Simulation summary

Formula; Space group; Method; Result
P3 Pd1 Sr2 Zn2; No. 194; r2SCAN; calculated bandgap 0.0 eV
C13H16N4OS; No. 2; r2SCAN + spin-orbit coupling; "hole-band spin splitting 0.00 meV; VB spin-splitting coefficient α 0.00 eV Å; conduction band spin-splitting energy 0.00 meV; spin-splitting parameter α of the conduction band 0.00 eV Å"
CsAmI3; Cmcm; r2SCAN+rVV10; "calculated minimum vertical gap between the valence and conduction bands 0.86 eV; calculated band gap in the presence of spin-orbit coupling 0.20 eV"
ordered Na0.5Li0.5GeF3; No. 15; HSE06; calculated bandgap 5.1 eV
Ca3CmTi4O12; Pm; r2SCAN+U; density of states at the Fermi level 0.15 per eV per atom
Na2 Rh1 Sr6; No. 225; r2SCAN; "ε2 at 0.5 eV excluding the intraband (Drude) term 75; ε2 at 0.75 eV excluding the intraband (Drude) term 43; ε2 at 1 eV excluding the intraband (Drude) term 21; ε2 at 1.25 eV excluding the intraband (Drude) term 11; ε2 at 1.5 eV excluding the intraband (Drude) term 8.3; ε2 at 2 eV excluding the intraband (Drude) term 4.1"
Rh2B; Fdd2; r2SCAN; "real dielectric function ε1(633 nm) -7.3; ε″(633 nm) 23"
H1 I2 Pr1; No. 160; r2SCAN+rVV10; energy spacing of the two uppermost valence bands 0.40 eV
YSc3; P-6m2; r2SCAN; formation energy 0.0 eV atom⁻¹
C4H8N2O6U; No. 15; r2SCAN+rVV10; "N–H nearest-neighbor distance 1.02 Å; H–C nearest-neighbor distance 1.09 Å; C–O nearest-neighbor distance 1.28 Å; N–O nearest-neighbor distance 1.35 Å; U–O nearest-neighbor distance 1.78 Å"
Ba2CaO2F2; I4/mmm; r2SCAN; "ratio of bulk to shear moduli (K/G) 2.31; longitudinal elastic wave velocity (vl) 4.74 km/s; sound velocity vT (shear mode) 2.48 km/s; mean sound speed 2.78 km/s; Debye temperature θD 311 K; minimal lattice thermal conductivity (k_min) 0.76 W/mK"
Si1 Zn1 Zr1; No. 187; r2SCAN; resistivity–mean free path product along the worst axis 52.2 ×10⁻¹⁶ Ω m²